First-principles data

Calculations on an O atom (bonded to 1 In and 2 Ga; to 1 In, 1 Ga and 1 Zn without the defect; 2.26 Å from the defect) at interstitial H (charge -1; as a hydroxyl; nearest metals Zn at 2.5 Å, Ga at 2.7 Å, Zn at 2.7 Å, In at 2.8 Å and Zn at 2.8 Å) in amorphous-phase InGaZnO4 with LAK on r2SCAN geometries (remark: such values missed their lab check; a learned potential made the glass; metals trap two of the electrons, and in HSE06 such forms are almost never as stable as charge +1; includes a lasting rearrangement of the glass) yield a C_Q(¹⁷O) of 3.46 MHz.